an O vacancy with added 2 F near the interface of amorphous Al2O3 on amorphous InGaZn4O7, 5.2 Å into the amorphous Al2O3 from interface 1
functional: HISS
remark: one site in one model; includes a wider rearrangement of the stack; not checked against measurements
binding energy (positive if bound) relative to 2 free F atoms (charge 0 before and after): 12.32 eV

O vacancy decorated with 2 F atoms near the amorphous Al2O3/amorphous InGaZnO4 interface, z = 0.6 Å into amorphous Al2O3, with z = 0 at interface 1
functional: HISS
remark: one site in one model; a lower structure may be missing; includes a wider rearrangement of the stack; not checked against measurements
binding energy (positive if bound) relative to 2 free F atoms (Fermi level at the VBM of amorphous InGaZnO4): 2.41 eV
binding energy (positive if bound) relative to 2 free F atoms (Fermi level at mid-gap of amorphous InGaZnO4): 5.96 eV
binding energy (positive if bound) relative to 2 free F atoms (Fermi level at the CBM of amorphous InGaZnO4): 9.51 eV

O vacancy decorated with 2 F atoms near the amorphous SiO2/amorphous InGaZnO4 interface, z = 2.2 Å into amorphous InGaZnO4, with z = 0 at interface 1
functional: HISS
remark: one site in one model; a lower structure may be missing; not checked against measurements
binding energy (positive if bound) relative to 2 free F atoms (Fermi level at the VBM of amorphous InGaZnO4): 3.14 eV
binding energy (positive if bound) relative to 2 free F atoms (Fermi level at mid-gap of amorphous InGaZnO4): 6.69 eV

O vacancy decorated with 2 F atoms near the amorphous HfO2/amorphous InGa3Zn2O8 interface, z = 0.1 Å into amorphous HfO2, with z = 0 at interface 2
functional: HSE06 hybrid DFT
remark: one site in one model; not checked against measurements
binding energy (positive if bound) relative to 2 free F atoms (charge 0 before and after): 9.70 eV

O vacancy decorated with 2 F atoms near the amorphous Al2O3/amorphous In3GaZn2O8 interface, z = 0.4 Å into amorphous In3GaZn2O8, with z = 0 at interface 1
functional: r2SCAN meta-GGA
remark: one site in one model; not checked against measurements
binding energy (positive if bound) relative to 2 free F atoms (charge 0 before and after): 10.28 eV